r2SCAN predicts that an O vacancy with added F near the interface of Al2O3 on InAs(001) terminated by In (0.4 Å into the amorphous Al2O3 from interface 1, the upper cation-terminated (001) face of InAs against Al2O3) (remark: one site in one model; includes a wider rearrangement of the stack; a lower structure may be missing; not checked against measurements) has a binding energy (positive if bound) relative to a free F atom (Fermi level at the VBM of InAs) of 5.83 eV, a binding energy (positive if bound) relative to a free F atom (Fermi level at mid-gap of InAs) of 5.83 eV and a binding energy (positive if bound) relative to a free F atom (Fermi level at the CBM of InAs) of 5.83 eV.
HISS gives the F-decorated V_O near the interface of SiO2 on Si0.75Ge0.25(001) strained to match Si (distance from interface 1 into the amorphous SiO2: 5.6 Å) (remark: one site in one model; not checked against measurements) a binding energy (positive if bound) relative to a free F atom (charge 0 before and after) of 4.69 eV, a binding energy (positive if bound) relative to a free F atom (Fermi level at the VBM of Si0.75Ge0.25) of 5.59 eV, a binding energy (positive if bound) relative to a free F atom (Fermi level at mid-gap of Si0.75Ge0.25) of 5.00 eV and a binding energy (positive if bound) relative to a free F atom (Fermi level at the CBM of Si0.75Ge0.25) of 4.69 eV.
HSE06 gives N on O's site with added F near the interface of amorphous SiO2 on amorphous InGaZnO4 (model 2) (6.4 Å into the amorphous InGaZnO4 from interface 1) (remark: one site in one model; includes a wider rearrangement of the stack; an unsure charge correction; a nearby site is lower; a lower state of another sort isn't counted; not checked against measurements) a binding energy (positive if bound) relative to a free F atom (Fermi level at the VBM of amorphous InGaZnO4) of 1.49 eV.
HSE06+D3(BJ) predicts that the sulfur-vacancy–fluorine complex near the interface of amorphous-Al2O3-capped monolayer MoS2 (at a depth of 1.5 Å in single-layer MoS2 from interface 1) (remark: one site in one model; not checked against measurements) has a binding energy (positive if bound) relative to a free F atom (charge +1 before and after) of 5.42 eV, a binding energy (positive if bound) relative to a free F atom (charge 0 before and after) of 4.32 eV, a binding energy (positive if bound) relative to a free F atom (Fermi level at the VBM of monolayer MoS2) of 5.42 eV, a binding energy (positive if bound) relative to a free F atom (Fermi level at mid-gap of monolayer MoS2) of 4.47 eV and a binding energy (positive if bound) relative to a free F atom (Fermi level at the CBM of monolayer MoS2) of 3.67 eV.
r2SCAN predicts that a near-interfacial N-DB (backed by 2 Si, F added) in the Si2N2O/Si(001) stack (distance from interface 2 into the amorphous Si2N2O: 3.2 Å) (remark: one site in one model; the site was built around H, so may be tight; a lower structure may be missing; not checked against measurements) has a binding energy (positive if bound) relative to a free F atom (Fermi level at the VBM of Si) of 2.64 eV, a binding energy (positive if bound) relative to a free F atom (Fermi level at mid-gap of Si) of 2.26 eV and a binding energy (positive if bound) relative to a free F atom (Fermi level at the CBM of Si) of 1.88 eV.
HISS predicts that C_O-F complex near the a-Al2O3/a-InGaZnO4 interface (distance from interface 1 into the amorphous InGaZnO4: 1.2 Å) (remark: one site in one model; its depth differs with its charge; includes a wider rearrangement of the stack; not checked against measurements) has a binding energy (positive if bound) relative to a free F atom (charge -1 before and after) of 5.19 eV.
r2SCAN gives an As dangling bond (backed by two Ga) with added F near the interface of Al2O3 on As-terminated GaAs(001) (0.7 Å into the GaAs from interface 1, the upper As-terminated (001) face of GaAs against Al2O3) (remark: one site in one model; the site was built around H, so may be tight; a lower structure may be missing; the passivant doesn't stay bonded at the defect; the defect moves or rebonds away from this site; not checked against measurements) a binding energy (positive if bound) relative to a free F atom (charge 0 before and after) of 6.01 eV, a binding energy (positive if bound) relative to a free F atom (Fermi level at the VBM of GaAs) of 5.28 eV, a binding energy (positive if bound) relative to a free F atom (Fermi level at mid-gap of GaAs) of 5.70 eV and a binding energy (positive if bound) relative to a free F atom (Fermi level at the CBM of GaAs) of 5.62 eV.
r2SCAN gives a V_O–F pair near the amorphous Al2O3/β-Ga2O3(-201) heterointerface (distance from interface 2 into the amorphous Al2O3: 0.7 Å) (remark: one site in one model; not checked against measurements) a binding energy (positive if bound) relative to a free F atom (charge +1 before and after) of 6.53 eV and a binding energy (positive if bound) relative to a free F atom (Fermi level at the CBM of β-Ga2O3) of 6.34 eV.
r2SCAN predicts that a •N≡Ga3 dangling bond with an added F, near the interface of Al2O3 on GaN(0001) (1.2 Å inside GaN from interface 2, Al2O3/GaN on the (000-1) N face) (remark: one site in one model; the site was built around H, so may be tight; a lower structure may be missing; the passivant doesn't stay bonded at the defect; the defect moves or rebonds away from this site; its depth differs with its charge; not checked against measurements) has a binding energy (positive if bound) relative to a free F atom (charge -1 before and after) of 3.37 eV, a binding energy (positive if bound) relative to a free F atom (Fermi level at mid-gap of GaN) of 3.40 eV and a binding energy (positive if bound) relative to a free F atom (Fermi level at the CBM of GaN) of 4.58 eV.
HISS predicts that an N dangling bond (backed by two Al and one Ga) with added F near the interface of Si3N4 on the polar faces of Al0.25Ga0.75N (1.0 Å into the Al0.25Ga0.75N from interface 2, the N face, (000-1), of Al0.25Ga0.75N against Si3N4) (remark: one site in one model; the site was built around H, so may be tight; a lower structure may be missing; a nearby site is lower; a lower state of another sort isn't counted; not checked against measurements) has a binding energy (positive if bound) relative to a free F atom (charge 0 before and after) of 2.63 eV and a binding energy (positive if bound) relative to a free F atom (Fermi level at the VBM of Al0.25Ga0.75N) of 2.63 eV.
HSE06 predicts that a Si dangling bond (backed by two Si and one Ge) with added F near the interface of SiO2 on Si0.5Ge0.5(001) strained to Si (in the Si0.5Ge0.5, 0.8 Å away from interface 2) (remark: one site in one model; the site was built around H, so may be tight; a lower structure may be missing; not checked against measurements) has a binding energy (positive if bound) relative to a free F atom (charge 0 before and after) of 5.51 eV, a binding energy (positive if bound) relative to a free F atom (Fermi level at the VBM of Si0.5Ge0.5) of 5.51 eV, a binding energy (positive if bound) relative to a free F atom (Fermi level at mid-gap of Si0.5Ge0.5) of 5.51 eV and a binding energy (positive if bound) relative to a free F atom (Fermi level at the CBM of Si0.5Ge0.5) of 5.18 eV.
HISS predicts that W on Ga's site with added F near the interface of amorphous HfO2 on amorphous InGaZnO4 (2.8 Å into the amorphous InGaZnO4 from interface 1) (remark: one site in one model; not checked against measurements) has a binding energy (positive if bound) relative to a free F atom (charge +1 before and after) of 4.17 eV and a binding energy (positive if bound) relative to a free F atom (Fermi level at the CBM of amorphous InGaZnO4) of 4.17 eV.
HSE06 predicts that an O vacancy plus F close to the interface between Al2SiO5 and the (0001) face of GaN (a-Al2SiO5/GaN(000-1) N-face, interface 2, 1.1 Å into the a-Al2SiO5) (remark: one site in one model; not checked against measurements) has a binding energy (positive if bound) relative to a free F atom (charge +1 before and after) of 6.62 eV and a binding energy (positive if bound) relative to a free F atom (Fermi level at the CBM of GaN) of 5.24 eV.
HSE06 predicts that Ge_db + F (site back-bonded to three Ge) near the interface of a SiO2 film on a Ge(001) substrate (d_int = 1.0 Å (in Ge, from interface #2)) (remark: one site in one model; the site was built around H, so may be tight; a lower structure may be missing; not checked against measurements) has a binding energy (positive if bound) relative to a free F atom (charge 0 before and after) of 4.38 eV, a binding energy (positive if bound) relative to a free F atom (Fermi level at the VBM of Ge) of 4.30 eV, a binding energy (positive if bound) relative to a free F atom (Fermi level at mid-gap of Ge) of 3.97 eV and a binding energy (positive if bound) relative to a free F atom (Fermi level at the CBM of Ge) of 3.64 eV.
HSE06 predicts that V_O–F complex near the a-La2O3/a-SiO2 interface (distance from interface 1 into the amorphous La2O3: 1.8 Å) (remark: one site in one model; the defect moves or rebonds away from this site; a lower structure may be missing; includes a wider rearrangement of the stack; an unsure charge correction; not checked against measurements) has a binding energy (positive if bound) relative to a free F atom (Fermi level at the VBM of amorphous La2O3) of 5.64 eV.
HSE06 predicts that a nitrogen dangling bond with three Ga neighbours plus an added F atom, near the interface of SiO2 grown on the polar faces of Al0.25Ga0.75N (1.1 Å inside Al0.25Ga0.75N from interface 2, SiO2/Al0.25Ga0.75N on the (000-1) N face) (remark: one site in one model; the site was built around H, so may be tight; a lower structure may be missing; the passivant doesn't stay bonded at the defect; the defect moves or rebonds away from this site; not checked against measurements) has a binding energy (positive if bound) relative to a free F atom (charge -1 before and after) of 2.02 eV, a binding energy (positive if bound) relative to a free F atom (Fermi level at mid-gap of Al0.25Ga0.75N) of 1.90 eV and a binding energy (positive if bound) relative to a free F atom (Fermi level at the CBM of Al0.25Ga0.75N) of 3.31 eV.
HISS gives V_O–F complex near the a-ZrO2/a-SiO2 interface (distance from interface 1 into the amorphous ZrO2: 0.3 Å) (remark: one site in one model; not checked against measurements) a binding energy (positive if bound) relative to a free F atom (charge +1 before and after) of 7.12 eV, a binding energy (positive if bound) relative to a free F atom (charge 0 before and after) of 4.94 eV and a binding energy (positive if bound) relative to a free F atom (Fermi level at the CBM of amorphous ZrO2) of 5.17 eV.